Computed values

Calculations on LaZr2Pd2 (space group I4/mmm) with PBEsol yield a lattice constant a of 4.648 Å, a lattice constant c of 10.56 Å, a density of 7.772 g/cm³, a mean distance to the nearest neighbour of 2.826 Å and a mean distance from La to its 18 nearest neighbours of 3.578 Å.
With HISS, we obtain for CoIr<sub>2</sub>Fe (space group P4/mmm, No. 123) a magnetic moment of 1.59 μB per atom.
Calculations on PtCuSc<sub>3</sub> (space group P2/m, No. 10) (1/1 superlattice) with OFR2 (remark: doubtful: it includes the strain energy of another functional's geometry) yield a formation energy of -0.59 eV per atom.
With PBEsol, we obtain for Cu<sub>2</sub>NiCo (space group Imm2, No. 44) a formation energy of 0.11 eV per atom.